Calculations on extra O atom at an interstitial site near the amorphous HfO2/amorphous InGaZnO4 interface (a-InGaZnO4, 1.1 Å from interface 1, neighbours 1 Hf + 1 O + 1 Zn at q = +2, 2 In + 1 Zn at q = -2) with HSE06 (remark: one site in one model; a metastable level; includes a wider rearrangement of the stack; the defect moves or rebonds away from this site; this method missed its lab check; includes rebonding) yield a vertical level above valence band of amorphous InGaZnO4 (charge +1 to 0) of 2.94 eV, a relaxation energy after the vertical transition (charge +1 to 0) of 1.78 eV and a mass-weighted displacement ΔQ between the charge states (+1/0) of 23.0 amu^½ Å.
Calculations on extra O atom at an interstitial site near the amorphous SiO2/amorphous InGaZnO4 interface (a-InGaZnO4, distance to interface 1: 5.7 Å, bonded neighbors at q = +2: 1 In, 1 O, 1 Zn, at q = -2: 2 Ga, 1 In, 1 Zn) with HSE06 (remark: one site in one model; a metastable level; includes a wider rearrangement of the stack; the defect moves or rebonds away from this site; not converged with the cell's size; its depth differs with its charge; this method missed its lab check; includes rebonding) yield a vertical level above valence band of amorphous InGaZnO4 (charge -1 to -2) of 3.32 eV, a relaxation energy after the vertical transition (charge -1 to -2) of 1.88 eV, a vertical level above valence band of amorphous InGaZnO4 (charge -2 to -1) of 0.29 eV, a relaxation energy after the vertical transition (charge -2 to -1) of 1.16 eV and a mass-weighted displacement ΔQ between the charge states (-1/-2) of 17.0 amu^½ Å.